Calculated properties

RPBE on r²SCAN+rVV10 geometries run on one Zn atom on free-standing monolayer h-BN with a single B vacancy whose 3 rim atoms are replaced by O (remark: the same calculation in r2SCAN+rVV10 missed its lab check) finished: E_b at the lowest-energy site, relative to the free atom (positive = bound) = -0.15 eV, penetration transition-state energy vs. free atom = 5.55 eV, lowest-energy-site energy with respect to an adatom on the pristine monolayer = 0.06 eV, saddle-point energy for permeation through the sheet, relative to an adatom on the pristine sheet = 5.45 eV
rev-vdW-DF2 on r²SCAN+rVV10 geometries run on individual Sn atom on a free-standing 1H-WS2 membrane with a defect cut from its upper face by removing one W and three S atoms bonded to it (remark: the same calculation in r2SCAN+rVV10 missed its lab check) finished: E_b at the lowest-energy site, relative to the free atom (positive = bound) = 3.25 eV, penetration transition-state energy vs. free atom = -2.26 eV, lowest-energy-site energy with respect to an adatom on the pristine monolayer = -2.22 eV, saddle-point energy for permeation through the sheet, relative to an adatom on the pristine sheet = -1.23 eV
RPBE on rescaled r²SCAN geometries run on Cu [Fm-3m], F-S pair (F on Cu's site and S on Cu's site), 108-site supercell (remark: the same calculation in r2SCAN missed its lab check on indium's pairs in Cu and Ag; the two sharing one site, which wasn't tried, may be lower) finished: E_b of the most stable configuration found (E_b > 0 for attraction) = 0.388 eV
HSE06+rVV10 on r²SCAN+rVV10 geometries run on single aluminum adatom on suspended monolayer ZrS2 (1T polytype) without defects (remark: the same calculation in r2SCAN+rVV10 missed its lab check; may not be converged) finished: E_b at the lowest-energy site, relative to the free atom (positive = bound) = 2.23 eV, penetration transition-state energy vs. free atom = 0.46 eV
HSE06+rVV10 on r²SCAN+rVV10 geometries run on single Li atom on unsupported monolayer hexagonal BN with one B vacancy at 6% equibiaxial tensile strain (remark: the same calculation in r2SCAN+rVV10 missed its lab check) finished: E_b at the lowest-energy site, relative to the free atom (positive = bound) = 4.68 eV, penetration transition-state energy vs. free atom = -4.13 eV, lowest-energy-site energy with respect to an adatom on the pristine monolayer = -4.52 eV, saddle-point energy for permeation through the sheet, relative to an adatom on the pristine sheet = -3.97 eV
HSE06+rVV10 on r²SCAN+rVV10 geometries run on one Hf atom on free-standing monolayer 1H-MoS2 with a 21.8° tilt boundary of pentagons and heptagons, with S-S bonds (remark: the same calculation in r2SCAN+rVV10 missed its lab check) finished: E_b at the lowest-energy site, relative to the free atom (positive = bound) = 9.00 eV, lowest-energy-site energy with respect to an adatom on the pristine monolayer = -6.37 eV
rev-vdW-DF2 on r²SCAN+rVV10 geometries run on one Pt atom on free-standing monolayer h-BN with a single B vacancy, at 2% biaxial tension (remark: the same calculation in r2SCAN+rVV10 missed its lab check) finished: E_b at the lowest-energy site, relative to the free atom (positive = bound) = 7.29 eV, penetration transition-state energy vs. free atom = -6.20 eV, lowest-energy-site energy with respect to an adatom on the pristine monolayer = -5.38 eV, saddle-point energy for permeation through the sheet, relative to an adatom on the pristine sheet = -4.29 eV
rev-vdW-DF2 on r²SCAN+rVV10 geometries run on lone chromium atom on a free-standing one-layer 1H-WSe2 membrane with a small pore of two neighbouring missing Se columns (remark: the same calculation in r2SCAN+rVV10 missed its lab check) finished: E_b at the lowest-energy site, relative to the free atom (positive = bound) = 2.84 eV, penetration transition-state energy vs. free atom = -2.18 eV, lowest-energy-site energy with respect to an adatom on the pristine monolayer = -1.95 eV, saddle-point energy for permeation through the sheet, relative to an adatom on the pristine sheet = -1.29 eV
RPBE on rescaled r²SCAN geometries run on Al [Fm-3m], Ti-O pair (Ti on Al's site and interstitial O), 108-site supercell, 3.48 Å apart, sharing 2 host neighbours, O beside 4 Al (remark: not checked against measurements; takes r2SCAN's k-mesh correction, which is too large for this functional; the interaction reaches far, so further shells and periodic images may matter) finished: E_bind (> 0 attractive, < 0 repulsive) = -0.063 eV
r²SCAN+rVV10 run on single Fe atom on freestanding 1T-HfSe2 monolayer with two Se vacancies at nearest sites on opposite faces (remark: this method missed its lab check; the empty opening is metastable) finished: E_b at the lowest-energy site, relative to the free atom (positive = bound) = 4.19 eV, penetration transition-state energy vs. free atom = -3.01 eV, lowest-energy-site energy with respect to bulk iron = 0.69 eV, transition-state energy of through-layer migration, bulk iron as reference = 1.87 eV, lowest-energy-site energy with respect to an adatom on the pristine monolayer = -0.84 eV, saddle-point energy for permeation through the sheet, relative to an adatom on the pristine sheet = 0.34 eV
r²SCAN+rVV10 on rev-vdW-DF2 geometries run on isolated Ru atom on substrate-free 1H-NbS2 single layer with a through-thickness S divacancy, one S atom missing from each face at the same lateral site (remark: this method missed its lab check; noisy, as this method makes the sheet falsely magnetic) finished: E_b at the lowest-energy site, relative to the free atom (positive = bound) = 6.57 eV, penetration transition-state energy vs. free atom = -4.59 eV, lowest-energy-site energy with respect to an adatom on the pristine monolayer = -2.04 eV, saddle-point energy for permeation through the sheet, relative to an adatom on the pristine sheet = -0.05 eV
rev-vdW-DF2 on r²SCAN+rVV10 geometries run on Al adatom on freestanding pristine h-BN monolayer, biaxially stretched by 2% (remark: the same calculation in r2SCAN+rVV10 missed its lab check) finished: E_b at the lowest-energy site, relative to the free atom (positive = bound) = 0.35 eV, penetration transition-state energy vs. free atom = 5.39 eV
RPBE on r²SCAN+rVV10 geometries run on individual Rh atom on a free-standing 1H-MoS2 membrane with a defect cut from its upper face by removing one Mo and three S atoms bonded to it (remark: the same calculation in r2SCAN+rVV10 missed its lab check) finished: E_b at the lowest-energy site, relative to the free atom (positive = bound) = 5.93 eV, lowest-energy-site energy with respect to an adatom on the pristine monolayer = -3.58 eV
rev-vdW-DF2 on r²SCAN+rVV10 geometries run on one Ta atom on free-standing pristine monolayer 1H-MoS2 (remark: the same calculation in r2SCAN+rVV10 missed its lab check; a lower state that displaces an atom of the sheet isn't counted) finished: E_b at the lowest-energy site, relative to the free atom (positive = bound) = 3.41 eV
rev-vdW-DF2 on r²SCAN+rVV10 geometries run on single Ga atom on freestanding 1T-HfS2 monolayer with one S vacancy in the top S layer (remark: the same calculation in r2SCAN+rVV10 missed its lab check) finished: E_b at the lowest-energy site, relative to the free atom (positive = bound) = 2.32 eV, penetration transition-state energy vs. free atom = 0.36 eV, lowest-energy-site energy with respect to an adatom on the pristine monolayer = -0.01 eV, saddle-point energy for permeation through the sheet, relative to an adatom on the pristine sheet = 2.66 eV
RPBE on r²SCAN+rVV10 geometries run on lone iron atom on a free-standing one-layer 1H-MoSe2 membrane with a small pore of two neighbouring missing Se columns (remark: the same calculation in r2SCAN+rVV10 missed its lab check) finished: E_b at the lowest-energy site, relative to the free atom (positive = bound) = 3.62 eV, penetration transition-state energy vs. free atom = -3.15 eV, lowest-energy-site energy with respect to an adatom on the pristine monolayer = -2.45 eV, saddle-point energy for permeation through the sheet, relative to an adatom on the pristine sheet = -1.98 eV